First-principles data

When the reaction [C6H6N]* + ZrCl4 → Cl* + [C6H6N]ZrCl3 at a full inhibitor layer of aniline (bound by aniline → C6H6N* + ½ H2; 4.5 per nm²), less one molecule per cell, on bare TiN(100) (1.78 nm² cell) is calculated with rev-vdW-DF2//r²SCAN+rVV10 (remark: not checked against measurements; in the adsorbed product the ligand only bridges to the surface; its electronic state is in doubt), the reaction energy (from the separated reactants to the adsorbed products) is -0.87 eV.
When the reaction Si-H* + Hf(OtBu)4 → Si-OtBu* + HfH(OtBu)3 (Hf(OtBu)4 = tetrakis(tert-butoxo)hafnium) on hydrogen-terminated 4H-SiC(0001) surface with one H bonded to each topmost Si (simulation cell cross-section 1.56 nm²) is calculated with r²SCAN+rVV10 (remark: not checked against measurements; on the hexagonally stacked one of this polytype's two terraces), the reaction energy (from the separated reactants to the adsorbed products) is 0.06 eV, the reaction energy (from the separated reactants to the separated products) is 0.70 eV and the desorption energy of the gaseous product is 0.64 eV.
When the reaction Ge-H* + SiCl4 → Ge-Cl* + SiHCl3 on Ge(100)-(2×1), with one H on each dimer atom (1.28 nm² cell, gas at 10 Pa) is calculated with transition-state theory on optB88-vdW//r²SCAN+rVV10 (remark: r2SCAN+rVV10 missed its lab check on sticking probabilities), the Arrhenius activation energy of the reaction from the adsorbed state (250 °C) is 1.32 eV, the log10 of the rate constant of the reaction from the adsorbed state in s⁻¹ (250 °C) is -0.5, the log10 of the reverse rate constant in s⁻¹ (250 °C) is -0.8 and the log10 of the reaction probability per collision (250 °C) is -13.1.
We ran transition-state theory on rev-vdW-DF2//r²SCAN+rVV10 on HfCl4 adsorbed on a full inhibitor layer of (dimethylamino)trimethylsilane (bound by SiMe3(NMe2) → SiC5H14N* + ½ H2; 1.9 per nm²) on bare cubic TaN(100), distorted (1.54 nm² cell) (remark: not checked against measurements; its electronic state is in doubt; the ideal slab's distortion is peculiar to this cell; with estimated vibrations) and found that its Arrhenius activation energy of molecular desorption (250 °C) is 2.09 eV, its log10 of the rate constant of molecular desorption in s⁻¹ (150 °C) is -6.9, its log10 of the rate constant of molecular desorption in s⁻¹ (250 °C) is -2.1 and its log10 of the rate constant of molecular desorption in s⁻¹ (350 °C) is 1.1.